* 4H-SiC (space group P63mc), C on Si's site next to vanadium (V, which isn't a vacancy) on Si's site, 4H polytype, charge -1, spin 1, on the quasi-cubic site of Si and the quasi-cubic site of Si, about C1 symmetry, nucleus: Si with 4 C at 1.88 to 1.92 Å, 3.03 Å from the atom with the most spin: r2SCAN on HSE06 geometries (remark: the isotropic part lacks core polarization) isotropic hyperfine interaction with the ²⁹Si nucleus -18.2 MHz, silicon-29 dipolar hyperfine coupling constant (A∥ − A_iso)/2 -0.77 MHz